Calculated properties

With r2SCAN+rVV10, we obtain for a C atom (bonded to 2 H, C and S) of intact adsorbed EtSH on pristine TiN (100) facet (coverage 0.86 per nm²) a bond length C-H of 1.09 Å, a bond length C-C of 1.52 Å, a bond length C-S of 1.83 Å and a height above the adsorbate-free surface's top heavy atom of 3.2 Å.

With PBEsol ΔSCF on r2SCAN+rVV10 geometries, we obtain for a surface Si atom (bonded to 3 Si, and to S of the adsorbate; 0.2 Å below the adsorbate-free surface's top heavy atom) beside reacted H2S (split into SH (on Si) and H (on Si)) on pristine p(2×2)-reconstructed Si(100) with buckled dimers (coverage 0.85 per nm²) (remark: its lab check passed, but had no case like this; other products may be lower) a core-level Si 2p3/2 binding energy (from the vacuum level of the adsorbate-free surface, calibrated to one measured line) of 104.64 eV and a core-level Si 2p3/2 binding-energy shift (relative to the substrate's own line) of 0.30 eV.

Calculations on the reaction [CH3S]* + HfCl4 → Cl* + [CH3S]HfCl3 at a full inhibitor layer of methanethiol (bound by MeSH → CH3S* + ½ H2; 6.1 per nm²) on clean Cu(111) surface (1.48 nm² cell, gas at 10 Pa) with transition-state theory on r2SCAN+rVV10 (remark: not checked against measurements; from a constrained structure, not a true saddle; the separated products may be too high; with estimated vibrations) yield a log10 of the net rate per site in s⁻¹, ignoring competing reactions (150 °C) of -4.0, a log10 of the net rate per site in s⁻¹, ignoring competing reactions (250 °C) of -2.2 and a log10 of the net rate per site in s⁻¹, ignoring competing reactions (350 °C) of -1.0.

Calculations on an In atom (neighbours O at 2.12, 2.18, 2.21 and 2.31 Å; H at 1.74 Å; nearest metal Ga at 3.02 Å; 1.74 Å from the defect) at an O vacancy holding one H (charge -1; as H on metal; the missing O was bonded to 2 In and 1 Ga; nearest metals Ga at 1.5 Å, In at 1.7 Å, In at 2.3 Å, Ga at 3.8 Å and In at 3.9 Å) in amorphous In-Ga-Zn oxide (In:Ga:Zn = 2:1:1) with HSE06 ΔSCF on r2SCAN geometries (remark: not checked against measurements; a learned potential made the glass; metals trap two of the electrons, and in HSE06 such forms are almost never as stable as charge +1; without the cell's charged background, about 0.2 eV higher per unit of positive charge) yield a core-level In 3d binding-energy shift (relative to its element's mean in the defect-free film) of 0.02 eV.